* MgZn2SeTe2 [P3m1], +3.6% uniaxial strain along [0001]: MS-PBEl strain-induced change in total energy 6.888 meV/atom, axial stress under uniaxial loading (tensile positive) 2.291 GPa
* orthorhombic La4O4TeS [Cmmm], +1.6% biaxial strain in the (100) plane: PBEsol strain-induced change in total energy 4.669 meV/atom, average of the two in-plane principal stresses (tension taken as positive) 2.231 GPa
* trigonal ordered In0.25Ga0.75Te0.75S0.25 [P3m1], -2% biaxial strain in the (0001) plane: rVV10 strain-induced change in total energy 6.218 meV/atom, average of the two in-plane principal stresses (tension taken as positive) -1.696 GPa
* monoclinic WCaBa2O6 [C2/m], +2% uniaxial strain along [001], other dimensions held: rev-vdW-DF2 strain-induced change in total energy 3.796 meV/atom, axial stress under uniaxial loading (tensile positive) 3.916 GPa
* PbO2 [I4/m], -3% uniaxial strain along [110]: r2SCAN strain-induced change in total energy 1.779 meV/atom, axial stress under uniaxial loading (tensile positive) -1.009 GPa
* cubic TaKO3, +1.2% shear strain between [001] and [110]: rev-vdW-DF2 strain-induced change in total energy 0.585 meV/atom, τ_shear 1.201 GPa
* tetragonal BeZnSe2 [I-42d], +1.5% shear strain between [110] and [001]: r2SCAN strain-induced change in total energy 0.746 meV/atom, τ_shear 0.806 GPa
* cubic CuBC4N4 [P-43m], -4.5% uniaxial strain along [001], other dimensions held: r2SCAN+D4 strain-induced change in total energy 7.741 meV/atom, axial stress under uniaxial loading (tensile positive) -3.618 GPa
* tetragonal ordered In0.5Ga0.5Te [I4/mcm], -1.5% uniaxial strain along [100]: HSE06 strain-induced change in total energy 0.697 meV/atom, axial stress under uniaxial loading (tensile positive) -0.476 GPa
* InAl4N5 [Imm2], -3% biaxial strain in the (001) plane, other dimensions held: r2SCAN strain-induced change in total energy 30.39 meV/atom, average of the two in-plane principal stresses (tension taken as positive) -14.85 GPa
* CaMgSeS [Amm2], -1.2% uniaxial strain along [010]: rSCAN strain-induced change in total energy 0.774 meV/atom, axial stress under uniaxial loading (tensile positive) -0.819 GPa
* cubic TiCaF6 [Fm-3m], +2% uniaxial strain along [110]: r2SCAN strain-induced change in total energy 0.752 meV/atom, axial stress under uniaxial loading (tensile positive) 0.706 GPa
* rhombohedral TeO3 [R-3c], +0.8% biaxial strain in the (10-10) plane: rMS-RPBEl strain-induced change in total energy 0.991 meV/atom, average of the two in-plane principal stresses (tension taken as positive) 2.034 GPa
* hexagonal diamond Si [P63/mmc], +2% biaxial strain in the (11-20) plane, other dimensions held: spline MEAM (force field) strain-induced change in total energy 13.00 meV/atom, average of the two in-plane principal stresses (tension taken as positive) 4.962 GPa
* orthorhombic PbCsBr3 [Pnma], +2.4% uniaxial strain along [100]: r2SCAN strain-induced change in total energy 0.753 meV/atom, axial stress under uniaxial loading (tensile positive) 0.247 GPa
* InGa2AlAs4 [Amm2], -3% uniaxial strain along [100], other dimensions held: PET-OMat-S (machine-learned potential) strain-induced change in total energy 8.008 meV/atom, axial stress under uniaxial loading (tensile positive) -3.475 GPa
* tetragonal Hg3BeS4 [I-42m], -0.5% biaxial strain in the (001) plane: PET-OMAD-S (machine-learned potential) strain-induced change in total energy 0.224 meV/atom, average of the two in-plane principal stresses (tension taken as positive) -0.333 GPa
* wurtzite BeO, +2% biaxial strain in the (10-10) plane, other dimensions held: WC strain-induced change in total energy 8.263 meV/atom, average of the two in-plane principal stresses (tension taken as positive) 9.998 GPa
* Cs2ThBr5I [I4mm], +1.6% uniaxial strain along [100], other dimensions held: PBEsol strain-induced change in total energy 0.499 meV/atom, axial stress under uniaxial loading (tensile positive) 0.239 GPa
* orthorhombic ordered Sc0.25Ga0.5Al0.25N [Amm2], -0.75% uniaxial strain along [100]: MACE-MPA-0 (machine-learned potential) strain-induced change in total energy 0.483 meV/atom, axial stress under uniaxial loading (tensile positive) -1.712 GPa
* tetragonal SnAlCuSe4 [I-4], -2% biaxial strain in the (001) plane: PBEsol strain-induced change in total energy 3.514 meV/atom, average of the two in-plane principal stresses (tension taken as positive) -1.212 GPa
* monoclinic NbAlO4 [P2/c], +2% biaxial strain in the (100) plane: PBEsol strain-induced change in total energy 7.147 meV/atom, average of the two in-plane principal stresses (tension taken as positive) 5.753 GPa
* tetragonal WTi2 [I4/mmm], +3% biaxial strain in the (001) plane: SevenNet-0 (machine-learned potential) strain-induced change in total energy 14.84 meV/atom, average of the two in-plane principal stresses (tension taken as positive) 4.719 GPa
* orthorhombic InNa3P2 [Ibam], -3% biaxial strain in the (001) plane, other dimensions held: PBEsol strain-induced change in total energy 7.362 meV/atom, average of the two in-plane principal stresses (tension taken as positive) -1.677 GPa